First-principles data

MgSiO3 (R32)
functional: MACE-MPA-0+D3(BJ) (machine-learned potential)
modulus of rigidity (Hill average): 124.6 GPa
Hill-averaged Young's modulus: 313.3 GPa
elastic constant C11: 374.2 GPa
elastic constant C12: 155.8 GPa
elastic constant C13: 109.2 GPa
elastic constant C33: 438.5 GPa
experimental value: MgSiO3 (orthorhombic perovskite, Pnma): shear modulus 184 GPa; MgSiO3 (phase not stated): Young's modulus 90 GPa (ceramic)

Nb₂SrBaO₆ (Fm-3m)
functional: SevenNet-l3i5 (machine-learned potential)
modulus of rigidity (Hill average): 74.18 GPa
Hill-averaged Young's modulus: 194.2 GPa
νH: 0.309
speed of sound (longitudinal, polycrystalline): 6.685 km/s
aggregate shear-wave velocity VS: 3.517 km/s
Debye temperature (elastic): 485.4 K